DFT results

[HSE06@PBE] cubic K2AgSbCl6: calculated band gap = 2.2 eV
[r²SCAN] orthorhombic Cd2ZnSeTe2 (space group Imm2), +1% biaxial strain in the (100) plane: calculated band gap = 0.9 eV